HSE predicts that substitutional Pt (Pt$_{Ge}$) in Ge (at the measured lattice, charge -1, spin 1/2, about Cs symmetry, nucleus: Ge with 4 Ge at 2.45 Å, 6.26 Å from the atom with the most spin, mean of 2 alike) (remark: sensitive to the k-mesh; rough, as it's sensitive to the k-mesh; the isotropic part lacks core polarization) has a ⁷³Ge Fermi contact hyperfine interaction of -6.16 MHz and a b(⁷³Ge) (hyperfine tensor with A∥ = a + 2b) of -0.65 MHz.
PBEsol on HSE06 geometries gives an Ag dopant on a Si site (Ag$_{Si}$) in zinc blende SiGe (space group F$\bar{4}$3m) (an ordered alloy, charge -1, spin 1, about C3v symmetry, nucleus: Ge with 4 Si at 2.39 to 2.40 Å, 6.12 Å from the atom with the most spin, mean of 3 alike) (remark: the ground state is unsure; the isotropic part lacks core polarization) a ⁷³Ge Fermi contact hyperfine interaction of -3.29 MHz and a b(⁷³Ge) (hyperfine tensor with A∥ = a + 2b) of -0.61 MHz.